First-principles data

Compound	Symmetry	System	Functional	Result
delafossite CuAlO2	R-3m	mercury on the aluminum site, 1 in 7	DFT-HSE06	calculated widest DOS gap near the Fermi level EF 2.257 eV; calculated energy separation between the highest filled and lowest empty states 0.000 eV; net magnetic moment of the simulation cell (spin only) 1 μ_B; max. atomic spin moment ms 0.179 μ_B
MgSc2Fe	P4/mmm	-	MACE-MPA-0 (machine-learned potential)	formation enthalpy -0.12 eV per atom
(10-11) intermetallic Ba2Sr7 surface	P-3m1	10.5 Å film	DFT-HSE06	workfunction 2.47 eV
fluorite-type PtSn2	Fm-3m	tungsten on the tin site, 1 in 16	DFT-r2SCAN	unit-cell parameter a 6.459 Å; average nearest-neighbor distance at the 4-coordinate dopant site 2.625 Å; relative variation of the volume per atom -1.149 %